Simulation summary

crystal  space group  system  functional  remark  surface energy [J/m²]
CaPt₂AlSi  P4/nmm, tetragonal  (100) slab, 16.5 Å thick layer  PET-OMat-S (machine-learned potential)  -  1.0
La₄AgZn₂Al  R-3m, rhombohedral  (10-10) slab, 7.6 Å thick layer  PET-MAD-S 1.6 (machine-learned potential)  -  0.9
Cu2InGaSe2Te2  C2  (100) surface, 11.8 Å film  r²SCAN  -  0.6
HfOsAs  P-62m, hexagonal  (10-10) slab, 5.6 Å thick layer  GGA-PBEsol  -  2.2
CoNi5  P4/mmm  (101) surface, 11.9 Å film  HSE  doubtful: it includes the strain energy of another functional's geometry  1.3
SrFe₂NAs  Cmcm, orthorhombic  (100) slab, 3.9 Å thick layer  PET-OMat-S (machine-learned potential)  -  1.0
Ta₂Nb₂Ru  I4/mmm, tetragonal  (101) slab, 9.4 Å thick layer  GGA-PBEsol  -  3.0
SrRh₂Al₂  P4/nmm, tetragonal  (100) slab, 8.6 Å thick layer  PET-OMat-S (machine-learned potential)  -  1.2
Pb3SnSe4  P4/mmm  (110) surface, 9.1 Å film  GGA-PBEsol  doubtful  0.2
Mn3Fe4  R3m  (11-20) surface, 6.1 Å film  r²SCAN  not the ground state  1.9
Ge3SiC  Cm  (010) surface, 7.3 Å film  MACE-MPA-0 (machine-learned potential)  -  0.8
BaIn3Bi  I4mm  (100) surface, 9.8 Å film  HSE  doubtful: it includes the strain energy of another functional's geometry  0.3
ordered PbSe₀.₆Te₀.₄  Immm, orthorhombic  (010) slab, 9.4 Å thick layer  HSE  -  0.2
TaNi2Al3  P4/mmm  (110) surface, 6.1 Å film  GGA-PBEsol  -  2.1
W₅As₄  I4/m, tetragonal  (110) slab, 6.8 Å thick layer  rev-vdW-DF2  doubtful: it includes the strain energy of another functional's geometry  1.3
ordered In₀.₂₅Ga₀.₇₅P₀.₇₅Sb₀.₂₅  P3m1, trigonal  (11-20) slab, 10.1 Å thick layer  GGA-PBEsol  -  0.5
V₂WSi₂  P4/mbm, tetragonal  (100) slab, 16.1 Å thick layer  GGA-PBEsol  -  2.6
Sc4ZrPd5  P4/mmm  (110) surface, 9.1 Å film  PET-MAD-S 1.6 (machine-learned potential)  -  1.3
ScCo₂ZnGe₂  P-3m1, trigonal  (11-20) slab, 5.9 Å thick layer  HSE  doubtful: it includes the strain energy of another functional's geometry  1.7
alpha-cristobalite GeO₂  -  (101) slab, 8.2 Å thick layer  DFT-LDA  -  0.7
Nb₂MoZn  P4/mmm, tetragonal  (110) slab, 6.9 Å thick layer  rev-vdW-DF2  doubtful: it includes the strain energy of another functional's geometry  2.4
Sc₃CoIn₃Ge₂  P-62m, hexagonal  (10-10) slab, 18.2 Å thick layer  r²SCAN  -  1.0
IrAsTe  Pca2₁, orthorhombic  (010) slab, 18.5 Å thick layer  rev-vdW-DF2  doubtful: it includes the strain energy of another functional's geometry  1.1
La₈Ag₂Al  C2/m, monoclinic  (010) slab, 7.7 Å thick layer  GGA-PBEsol  doubtful: the cells may differ in a second way, such as a distortion that only some of them made, so their differences needn't come from the stated change  0.9
ordered Mg₀.₅Cd₀.₅S₀.₅Se₀.₅  P4/mmm, tetragonal  (110) slab, 8.2 Å thick layer  PET-OMAD-S (machine-learned potential)  -  0.3
CaAu₂Al  R-3m, rhombohedral  (11-20) slab, 4.5 Å thick layer  r2SCAN+D3(BJ)-ATM  -  1.0
fergusonite LuNbO4  C2/c  (110) surface, 4.7 Å film  GGA-PBEsol  -  1.1
HfTa4Ir5  P4/mmm  (110) surface, 8.1 Å film  r2SCAN+SOC  doubtful: it includes the strain energy of another functional's geometry  2.8
In2Sn5  Immm  (100) surface, 6.7 Å film  GAM  doubtful: it includes the strain energy of another functional's geometry  0.2
Fe₃Co₂Ni  P3m1, trigonal  (11-20) slab, 6.1 Å thick layer  GGA-PBEsol  not the ground state  2.8
Zn₂OS  I-42d, tetragonal  (110) slab, 8.7 Å thick layer  r²SCAN  -  0.7
MnFe₂Ni₂  R-3m, rhombohedral  (0001) slab, 12.0 Å thick layer  DFT-LDA  doubtful: it includes the strain energy of another functional's geometry  2.7